{"compound": "strontium hafnium titanium oxide Sr2HfTiO6", "space_group": "Amm2", "system": "+1.5% biaxial strain in the (001) plane", "method": "PET-OMat-S+D3(BJ) (machine-learned potential)", "energy difference ΔE with respect to the unstrained lattice [meV atom⁻¹]": 5.643, "⟨σ∥⟩ (tension positive) [GPa]": 4.480}